With DFT-r2SCAN, we obtain for Mg3Sc (space group P63/mmc, hexagonal) a theoretical density of 2.144 g/cc, a mean NN distance of 3.152 Å, a lattice parameter a of 6.431 Å, a length of lattice vector c of 5.097 Å and a mean bond length between the Sc site and its 12 nearest neighbours of 3.185 Å.
Calculations on CdZn2S2Te (space group Imm2) with DFT-r2SCAN yield a theoretical density of 4.974 g/cc, a mean NN distance of 2.445 Å, a lattice parameter a of 4.058 Å, a cell length b of 4.120 Å, a length of lattice vector c of 17.37 Å and a mean bond length between the Cd site and its 4 nearest neighbours of 2.662 Å.